HSE06 on r2SCAN geometries predicts that an O atom (bonded to 1 Ga and 3 Zn; 3.35 Å from the defect) at an O vacancy (charge +2; the missing O was bonded to 2 In and 1 Zn; nearest metals In at 2.2 Å, Zn at 2.5 Å, Ga at 2.9 Å, In at 3.4 Å and Zn at 3.5 Å) in InGaZnO₄ (amorphous, quench rate = 3 K/ps) (remark: such values missed their lab check; a learned potential made the glass) has a quadrupole coupling C_Q of ¹⁷O of 2.98 MHz. B3LYP-D4/C-PCM gives the second transition state in the aqueous cleavage of the Si-N bond of Si(NH2)2(OH)-NH2 (a cluster model of silicon nitride) by acid hydrolysis with H3O⁺ (3 further explicit waters, etchant at 1 mol/L, associative path; at this point: 3 H transfers) a Si-N distance (bond to the leaving group) of 2.008 Å and a magnitude of the imaginary frequency of 209 cm-1. HSE06-D3//r2SCAN+rVV10 predicts that Mo(C6H6)2 adsorbed on α-cristobalite SiO2(101) with 2.4 OSiMe3 and 2.4 OH per nm² (coverage 0.61 per nm², intact) (remark: not checked against measurements; one of several forms of this termination) has an adsorption energy (negative if bound) of -0.58 eV. ωB97X-D3(BJ) predicts that gaseous TaF4(OtBu)⁺ (doublet, rearranged, cation of: (tert-butoxo)tetrafluorotantalum) has a Hirshfeld charge on the Ta atom of 0.99 e, a least positive Hirshfeld charge on one F atom of -0.18 e, a most positive Hirshfeld charge on one F atom of -0.15 e, a Hirshfeld spin population on the Ta atom of 0.14 and a Hirshfeld spin population on each F atom of 0.02. r2SCAN+rVV10 gives a surface Ru atom (bonded to 9 Ru, and to 2 C and N of the adsorbate; 0.1 Å below the adsorbate-free surface's top heavy atom) beside intact adsorbed benzotriazole on bare Ru(0001) surface (coverage 0.99 per nm²) a shortest bond length Ru-Ru of 2.52 Å, a longest bond length Ru-Ru of 2.78 Å, a shortest bond length Ru-C (to the adsorbate) of 2.19 Å, a longest bond length Ru-C (to the adsorbate) of 2.35 Å and a bond length Ru-N (to the adsorbate) of 2.55 Å. r2SCAN+rVV10 gives one Re atom on free-standing monolayer 1T-SnS2 with two S vacancies, one in each face and as close as they can be (where it lands, in a periodic sheet of 46 atoms) a highest filled level relative to the vacuum (on the atom's side) of -6.05 eV and a lowest empty level relative to the vacuum (on the atom's side) of -5.29 eV. r2SCAN ΔSCF on r2SCAN+rVV10 geometries gives a C atom (in C3H12HfN3; bonded to 3 H and C) of the adsorbed product of the step N-Hf(NH2)(NEtMe)2* + NH3 → N-Hf(NH2)2(NEtMe)* + HNEtMe (earlier: Hf(NEtMe)4 binds at N-H and loses NEtMe as HNEtMe, then NH3 replaces the grafted group's NEtMe with NH2, releasing HNEtMe) on β-Si3N4(0001) with 6.0 NH2 and 6.0 NH per nm² (coverage 0.67 per nm²) (remark: its lab check passed, but had no case like this; the product may have lower forms) a core-level C 1s binding energy (from the vacuum level of the adsorbate-free surface, calibrated to one measured line) of 288.51 eV. transition-state theory on rev-vdW-DF2//r2SCAN+rVV10 predicts that the reaction SnCl2(g) + H* → SnHCl2* (insertion in a surface bond) at a surface Si atom on H-passivated Si(110) (1.25 nm² cell) (remark: not checked against measurements) has a log10 of the rate of crossing the barrier in s⁻¹ (from the gas at 1 Torr, per free site, 400 °C) of -7.3, a log10 of the rate of crossing the barrier in s⁻¹ (from the gas at 1 Torr, per free site, 600 °C) of -5.3, a log10 of the rate of crossing the barrier in s⁻¹ (from the gas at 1 Torr, per free site, 800 °C) of -3.9, a log10 of the rate of crossing the barrier in s⁻¹ (from the gas at 1 Torr, per free site, 1000 °C) of -3.0, a log10 of the rate constant of crossing the barrier in s⁻¹ (from the adsorbed state, 400 °C) of 0.2 and a log10 of the rate constant of crossing the barrier in s⁻¹ (from the adsorbed state, 600 °C) of 3.0.